Calculated properties

r2SCAN+U+rVV10 predicts that Tl2AgMnBr6 (space group C2/m) has a Tl-site Vzz of -3.93 ×10²¹ V/m², a Tl-site field-gradient asymmetry parameter of 0.19, an Ag-site Vzz of -0.59 ×10²¹ V/m² and an Ag-site field-gradient asymmetry parameter of 0.08.